Simulation summary

1. Al$_{3}$Fe$_{3}$Ba$_{3}$Li$_{5}$NaAs$_{8}$P in No. 59: r²SCAN heat of formation -0.82 eV/atom
2. CuCaN(103) surface in No. 131: r²SCAN (remark: may be polar) γ$_{surf}$ 1.36 J m⁻²
3. In$_{2}$CuNiCo$_{2}$Zr$_{2}$ in No. 115: r²SCAN heat of formation -0.35 eV/atom
4. Ir$_{2}$O$_{3}$F in No. 166: r²SCAN (remark: the magnetic order is undecided) maximum magnetic moment on an individual atom 0.20 μ_B, J$_{s}$ 0.07 T, magnitude of the spin polarisation of the Fermi-level density of states 11 %, energy change from FM to the most stable non-FM ordering 0.0 meV per magnetic atom
5. CuYTeS in No. 156: r2SCAN+rVV10 incompressibility 70 GPa
6. LiPN$_{2}$ in No. 33: HSE06 calculated direct gap E$_{g}$^dir 6.75 eV
7. CoFe$_{5}$P$_{3}$ in No. 38: r²SCAN shear elastic modulus 121 GPa, Young's modulus E 308 GPa
8. Ni2Fe3AlO8 in Imma: r2SCAN+U maximum magnetic moment on an individual atom 3.91 μ_B, J$_{s}$ 0.00 T, energy change from FM to the most stable non-FM ordering -136.1 meV per magnetic atom; vs observed: NiFe1.50Al0.50O4 (alloy, Fd-3m): saturation moment per atom 0.0629 μB (annealed, extrapolated to 0 K)
9. Ti$_{4}$O$_{5}$N in No. 24: r²SCAN volume per atom 10.6 Å3/atom
10. NiBa in No. 194: r²SCAN (remark: the magnetic order is undecided) net magnetic moment μ 0.00 μ_B/atom
11. SnFeNiMgSe$_{4}$ in No. 51: r2SCAN+rVV10 maximum magnetic moment on an individual atom 3.19 μ_B, J$_{s}$ 0.00 T, magnitude of the spin polarisation of the Fermi-level density of states 0.00 %, energy change from FM to the most stable non-FM ordering -115 meV per magnetic atom
12. Sc$_{2}$Te$_{3}$(012) surface in No. 70: r²SCAN γ$_{surf}$ 0.45 J m⁻²
13. Pa$_{2}$Se$_{3}$ in No. 62: r²SCAN density ρ 9.27 g/cm^3, energy relative to competing phases -24 meV atom⁻¹, cohesive energy per atom 5.66 eV/atom, DOS(E$_{F}$) 0.43 per eV per atom
14. HfAsSe(001) surface in No. 71: r2SCAN+D4 γ$_{surf}$ 0.80 J m⁻²
15. Pb3Ni3O11 in Pn-3, double counting: following, bands: pbesol, kelvin: 600: PBEsol+DMFT at 600 K magnetic-ion character at the poorer band edge in DMFT, set to 0 if gapless or if a wide band determines the gap 0.00 %
16. CrTiSi$_{2}$ in No. 65: r²SCAN volume per atom 13.5 Å3/atom